Computed values

r2SCAN + T-matrix and Boltzmann transport gives a gadolinium-on-gallium substitution (Gd_{Ga}) in beta-gallium oxide (octahedral Ga site, neutral, 1e20 defects/cm³) (remark: this method missed its lab check) a mean phonon-defect scattering rate from the mass change alone (1.5 THz) of 0.92 ns⁻¹, a mean phonon-defect scattering rate from the mass change alone (2 THz) of 4.6 ns⁻¹, a mean phonon-defect scattering rate from the mass change alone (3 THz) of 50 ns⁻¹, a mean phonon-defect scattering rate from the mass change alone (4 THz) of 48 ns⁻¹ and a mean phonon-defect scattering rate from the mass change alone (6 THz) of 23 ns⁻¹.
r2SCAN + T-matrix and Boltzmann transport gives an arsenic-on-oxygen substitution (As_{O}) in bixbyite indium oxide (charge +3, As relaxed off the site, like an interstitial beside a vacancy, no free-carrier scattering, 1e20 defects/cm³) (remark: this method missed its lab check on dopants that give free carriers) a mean phonon-defect scattering rate from the mass change alone (0.5 THz) of 0.0041 ns⁻¹, a mean phonon-defect scattering rate from the mass change alone (1 THz) of 0.067 ns⁻¹, a mean phonon-defect scattering rate from the mass change alone (1.5 THz) of 0.37 ns⁻¹, a mean phonon-defect scattering rate from the mass change alone (2 THz) of 1.4 ns⁻¹, a mean phonon-defect scattering rate from the mass change alone (3 THz) of 5.3 ns⁻¹ and a mean phonon-defect scattering rate from the mass change alone (4 THz) of 8.6 ns⁻¹.
r2SCAN + T-matrix and Boltzmann transport gives an antimony-on-zinc substitution (Sb_{Zn}) in zinc selenide (charge +1, no free-carrier scattering, 1e20 defects/cm³) (remark: this method missed its lab check on dopants that give free carriers) a mean phonon-defect scattering rate from the mass change alone (0.5 THz) of 0.014 ns⁻¹, a mean phonon-defect scattering rate from the mass change alone (1 THz) of 0.42 ns⁻¹, a mean phonon-defect scattering rate from the mass change alone (1.5 THz) of 8.5 ns⁻¹, a mean phonon-defect scattering rate from the mass change alone (2 THz) of 21 ns⁻¹ and a mean phonon-defect scattering rate from the mass change alone (3 THz) of 12 ns⁻¹.
PBEsol (partly with r2SCAN force constants) + T-matrix and Boltzmann transport predicts that a cobalt-on-aluminum substitution (Co_{Al}) in aluminum antimonide (charge -1, 3 unpaired electrons, no free-carrier scattering, 1e20 defects/cm³) (remark: the same calculation in r2SCAN missed its lab check on dopants that give free carriers; leaves out scattering by the defect's spin or reorientation) has a mean phonon-defect scattering rate from the mass change alone (0.5 THz) of 0.0060 ns⁻¹, a mean phonon-defect scattering rate from the mass change alone (1 THz) of 0.15 ns⁻¹, a mean phonon-defect scattering rate from the mass change alone (1.5 THz) of 2.8 ns⁻¹, a mean phonon-defect scattering rate from the mass change alone (2 THz) of 5.4 ns⁻¹ and a mean phonon-defect scattering rate from the mass change alone (3 THz) of 1.4 ns⁻¹.
r2SCAN + T-matrix and Boltzmann transport gives a manganese-on-tin substitution (Mn_{Sn}) in rutile tin dioxide (P42/mnm, tetragonal) (neutral, 3 unpaired electrons, 1e20 defects/cm³) (remark: this method missed its lab check; leaves out scattering by the defect's spin or reorientation) a mean phonon-defect scattering rate from the mass change alone (1.5 THz) of 0.22 ns⁻¹, a mean phonon-defect scattering rate from the mass change alone (2 THz) of 0.74 ns⁻¹, a mean phonon-defect scattering rate from the mass change alone (3 THz) of 4.6 ns⁻¹, a mean phonon-defect scattering rate from the mass change alone (4 THz) of 22 ns⁻¹, a mean phonon-defect scattering rate from the mass change alone (6 THz) of 43 ns⁻¹ and a mean phonon-defect scattering rate from the mass change alone (8 THz) of 36 ns⁻¹.
PBEsol (partly with r2SCAN force constants) + T-matrix and Boltzmann transport gives a silver-on-zinc substitution (Ag_{Zn}) in zinc oxide (charge -1, no free-carrier scattering, 1e20 defects/cm³) (remark: the same calculation in r2SCAN missed its lab check on dopants that give free carriers; rough, as an atom is too loosely held to be harmonic) a mean phonon-defect scattering rate from the mass change alone (1.5 THz) of 0.60 ns⁻¹, a mean phonon-defect scattering rate from the mass change alone (2 THz) of 3.2 ns⁻¹, a mean phonon-defect scattering rate from the mass change alone (3 THz) of 16 ns⁻¹ and a mean phonon-defect scattering rate from the mass change alone (4 THz) of 12 ns⁻¹.
HSE06 (partly with r2SCAN force constants) + T-matrix and Boltzmann transport gives a nickel-on-aluminum substitution (Ni_{Al}) in aluminum nitride (charge -1, 2 unpaired electrons, no free-carrier scattering, 1e20 defects/cm³) (remark: the same calculation in r2SCAN missed its lab check on dopants that give free carriers; leaves out scattering by the defect's spin or reorientation; from a small supercell, whose images affect the defect strongly; the force constants are rough) a mean phonon-defect scattering rate from the mass change alone (2 THz) of 0.18 ns⁻¹, a mean phonon-defect scattering rate from the mass change alone (3 THz) of 1.1 ns⁻¹, a mean phonon-defect scattering rate from the mass change alone (4 THz) of 4.9 ns⁻¹, a mean phonon-defect scattering rate from the mass change alone (6 THz) of 72 ns⁻¹, a mean phonon-defect scattering rate from the mass change alone (8 THz) of 54 ns⁻¹ and a mean phonon-defect scattering rate from the mass change alone (12 THz) of 44 ns⁻¹.
HSE06 (partly with r2SCAN force constants) + T-matrix and Boltzmann transport predicts that a hafnium-on-zinc substitution (Hf_{Zn}) in indium gallium zinc oxide (R3m, rhombohedral) (ordered model, charge +2, no free-carrier scattering, 1e20 defects/cm³) (remark: the same calculation in r2SCAN missed its lab check on dopants that give free carriers; the real, disordered material conducts heat much less well) has a mean phonon-defect scattering rate from the mass change alone (1.5 THz) of 2.9 ns⁻¹.
r2SCAN + T-matrix and Boltzmann transport gives substitutional chlorine (Cl_{Si}) in silicon (charge +2, 1 unpaired electron, no free-carrier scattering, 1e20 defects/cm³) (remark: this method missed its lab check on dopants that give free carriers; leaves out scattering by the defect's spin or reorientation; rough, as an atom is too loosely held to be harmonic; its structure depends on the supercell's size) a mean phonon-defect scattering rate from the mass change alone (1 THz) of 0.0018 ns⁻¹, a mean phonon-defect scattering rate from the mass change alone (1.5 THz) of 0.010 ns⁻¹, a mean phonon-defect scattering rate from the mass change alone (2 THz) of 0.036 ns⁻¹, a mean phonon-defect scattering rate from the mass change alone (3 THz) of 0.33 ns⁻¹, a mean phonon-defect scattering rate from the mass change alone (4 THz) of 2.4 ns⁻¹ and a mean phonon-defect scattering rate from the mass change alone (6 THz) of 3.1 ns⁻¹.
PBEsol (partly with r2SCAN force constants) + T-matrix and Boltzmann transport predicts that an iron-on-silicon substitution (Fe_{Si}) in zinc-blende Ge0.5Si0.5 (F-43m, cubic) (ordered model, charge -2, 4 unpaired electrons, no free-carrier scattering, 1e20 defects/cm³) (remark: the same calculation in r2SCAN missed its lab check on dopants that give free carriers; leaves out scattering by the defect's spin or reorientation; the real, disordered material conducts heat much less well; sensitive to a small gap between the defect's levels) has a mean phonon-defect scattering rate from the mass change alone (0.5 THz) of 0.0018 ns⁻¹, a mean phonon-defect scattering rate from the mass change alone (1 THz) of 0.032 ns⁻¹, a mean phonon-defect scattering rate from the mass change alone (1.5 THz) of 0.22 ns⁻¹, a mean phonon-defect scattering rate from the mass change alone (2 THz) of 1.5 ns⁻¹, a mean phonon-defect scattering rate from the mass change alone (3 THz) of 8.6 ns⁻¹ and a mean phonon-defect scattering rate from the mass change alone (4 THz) of 5.2 ns⁻¹.